Simulation summary

compound  case  method  result
monoclinic (P21/c) HfO2 with Y on 6.25% of the cation sites and compensating vacancies on 1.56% of the O sites, with the dopants filling adjacent cation planes in turn, normal to the polar phase's c axis  stress-free, Hf30Y2O63 cell  r2SCAN+rVV10  average AIM (Bader) charge of Y 2.21 e; average AIM (Bader) charge of Hf 2.72 e; average AIM (Bader) charge of O -1.37 e
antipolar orthorhombic (Pbca) ZrO2 with Y on 12.5% of the cation sites and Mo on 6.25% of the cation sites  stress-free, one quasi-random Zr26Y4Mo2O64 cell  r2SCAN+rVV10  average AIM (Bader) charge of Y 2.25 e; average AIM (Bader) charge of Zr 2.69 e; average AIM (Bader) charge of Mo 2.84 e; average AIM (Bader) charge of O -1.32 e